Within an optimally tuned hybrid (PBE-based), barium magnesium fluoride (BaMgF$_{4}$) in Cmc2$_{1}$ is found to have a SR exact-exchange weight from optimal tuning of 45.7 % and a spread Ω of the Wannier function used in the optimal tuning of 0.79 Å².

Within r²SCAN, lithium indium tungstate (LiInW$_{2}$O$_{8}$) in C2/c is found to have a magnetic moment of 0.0 μ_B/atom.

HfZr (11$\bar{2}$0) in P$\bar{6}$m2 was studied in r²SCAN, where its surface energy per unit area equals 2.0 J m-2.

Within HSE, La$_{3}$WO$_{6}$(BO$_{3}$) in P6$_{3}$ is found to have a magnetic moment of 0.0 μ_B/atom.

Sc3Se2S2 in C2/m was studied in r2SCAN+rVV10, where its ω$_{p}$,a equals 2.66 eV, its plasma frequency along the b axis equals 3.82 eV, its ω$_{p}$ (E ∥ c) equals 2.92 eV and its max. eigenvalue of the ω$_{p}$ tensor equals 3.82 eV.

Ce$_{3}$Sn$_{5}$ (111) in Cmcm was studied in r²SCAN, where its surface energy per unit area equals 0.6 J m-2.

Within r2SCAN, intrinsic part, bands filled at 300 K, Ca$_{3}$Zn$_{8}$Al$_{3}$ in Immm is found to have a r2SCAN spin Hall conductivity with spin polarization parallel to the spin current of 84 ħ/e S/cm and a spin-Hall conductivity (SHC) at the r²SCAN level of 61 ħ/e S/cm.

Within r2SCAN+U, Fe$_{5}$(PO$_{4}$)$_{4}$ in P$\bar{1}$ (remark: the magnetic order is undecided) is found to have a maximum local magnetic moment of 3.92 μB, a J$_{s}$ of 0.08 T and a lowest energy among non-FM spin configurations, referenced to FM of -36 meV per magnetic atom.

SrZn$_{2}$O$_{3}$ in Cmc2$_{1}$ was studied in GGA-PBEsol, where its formation energy equals -1.9 eV per atom.

Within r²SCAN, Ti$_{2}$Nb$_{2}$C$_{3}$ (101) in C2/m is found to have a surface energy per unit area of 2.2 J m-2.

Within r2SCAN's bands fitted to HSE06's (with spin-orbit coupling), Mg$_{4}$ZnSe$_{5}$ in R3m is found to have a HSE06+SOC band gap of the bands used of 2.93 eV.

MoZn7 in Fm-3m was studied in r²SCAN, where its formation energy equals 0.0 eV per atom.

Within r2SCAN+U, Fe6GaTi5O18 in P1 is found to have a V/N of 10 Å³/atom.

Rh$_{4}$Si$_{3}$As in Pm was studied in r²SCAN, where its shear modulus μ equals 98 GPa and its E-modulus equals 251 GPa.

Nb4CrSi3 in I4/mcm was studied in r²SCAN, where its maximum local magnetic moment equals 2.49 μB, its J$_{s}$ equals 0.00 T, its abs(P(E$_{F}$)) equals 0.00 % and its lowest energy among non-FM spin configurations, referenced to FM equals -288 meV per magnetic atom.

Within r2SCAN+rVV10, silicon monosulfide (SiS) in Cmc2$_{1}$ is found to have a highest principal lattice thermal conductivity (LTC) at 300 K from an r2SCAN phonon BTE calculation of 21.00 W m⁻¹ K⁻¹.

Within HSE, BaTi4O9 in P4/n is found to have a V/N of 16 Å³/atom.

Within r²SCAN, V$_{2}$B$_{3}$ in Cmcm is found to have a calculated density of 5.42 g/cm³, an energy relative to competing phases of 2 meV/atom, a cohesive energy of 6.43 eV per atom and a N(E$_{F}$) of 0.39 per eV per atom.

hetaerolite (zinc manganite) was studied in r²SCAN, where its maximum local magnetic moment equals 3.23 μB, its J$_{s}$ equals 0.00 T and its lowest energy among non-FM spin configurations, referenced to FM equals -68 meV per magnetic atom.

NaBeSb in P6$_{3}$/mmc was studied in Boltzmann equation in r2SCAN, where its coherence fraction κ$_{C}$/(κ$_{P}$ + κ$_{C}$) at 300 K from r2SCAN BTE calculations equals 0.76 %, its κ$_{L}$,max/κ$_{L}$,min at 300 K (r2SCAN, BTE) equals 6.55, its lowest principal lattice thermal conductivity at 300 K from the phonon Boltzmann equation with r2SCAN force constants equals 1.43 W m⁻¹ K⁻¹, its r2SCAN Boltzmann-equation mean phonon linewidth relative to frequency at 300 K equals 2.19 % and its average κ$_{L}$ (r2SCAN, 300 K) equals 6.7 W m⁻¹ K⁻¹.

Mg$_{2}$CrGa$_{3}$ in Amm2 was studied in r²SCAN, where its formation energy equals -0.1 eV per atom.

Within r2SCAN with independent particles and HSE06's gap, at long wavelengths, ilmenite magnesium metastannate (gap: HSE06, wavelength: 589, thickness: 500) is found to have a n(0) (IPA) of 1.84 and an IPA birefringence Δn(0) in the static limit of 0.040.

AgHg$_{2}$GaS$_{4}$ in Pmn2$_{1}$ was studied in HSE, where its magnetic moment equals 0.0 μ_B/atom.

Within ensemble Monte Carlo (on r2SCAN's valleys corrected by HSE06, with an input set by hand), chalcopyrite CuGaTe2 in I-42d (bands: hse06, direction: fastest, kelvin: 300, field: 20, length: 50, height: 0.45) (remark: with an input chosen by hand) is found to have a peak drift velocity v$_{p}$ of electrons of 1.34 10⁷ cm/s, a field strength at which the electron drift velocity rises to 90% of its maximum of 3.7 kV/cm, an electric field at peak electron drift velocity of 5.1 kV/cm, an electron drift velocity reduction from E$_{peak}$ to 2E_peak of 29 %, an electron drift velocity at 20 kV/cm of 0.652 10⁷ cm/s and an average energy per electron in an electric field of 20 kV/cm of 0.453 eV.

Within r2SCAN+rVV10, TbAl$_{2}$Ge$_{2}$ in P$\bar{3}$m1 is found to have a mean imaginary relative permittivity ε″ due to interband transitions in the 800–2500 nm range of 16.0, a volume-normalized absorption cross-section of a small spherical particle in water, averaged over λ = 700–1350 nm of 7.5 μm² per μm³ and a volume-normalized absorption cross-section of a small spherical particle in water, averaged over λ = 400–700 nm of 11.5 μm² per μm³.

Within r²SCAN, Fe5Pt4 in I4/mmm is found to have a magnetic moment of 1.9 μ_B/atom.

TiTaC2 in P4/mmm was studied in r²SCAN, where its energy width of the hyperbolic regime equals 0.00 eV, its C* value in CIELAB colour space equals 6, its L* value equals 64, its CIE a* equals 2, its b* value equals -6 and its smallest principal value of ħω_p equals 6.43 eV.

Ti5TaN6 in C2/m (pair: Ta Ti) was studied in a learned potential, in random cells that it relaxed and DFT didn't, where its ordering energy from a machine-learning potential, with cells relaxed by the potential rather than by DFT equals 6 meV/atom.

Within r²SCAN, Sr4Hf3TiO12 in P-1 is found to have a highest principal lattice thermal conductivity (LTC) at 300 K from an r2SCAN phonon BTE calculation of 2.67 W m⁻¹ K⁻¹.

Within HSE06, with r2SCAN's spin-orbit correction, Mg$_{2}$CdSe$_{3}$ in Cc is found to have a calculated photodiode E$_{g}$ of 2.77 eV.

Ag2GeS3 in Cc was studied in a thermal average over PBEsol's bands (fitted to HSE06's), where its conductivity effective mass of electrons equals 0.27 m_0.

Sc$_{2}$WO$_{6}$ in P4$_{2}$/mnm was studied in derived from AMSET without the carriers' screening of phonons (r2SCAN's bands fitted to HSE06's, with spin-orbit coupling), and from the phonons' Boltzmann equation (r2SCAN), where its n-type zT_max at 900 K with κ$_{lat}$ extrapolated from 300 K equals 0.056.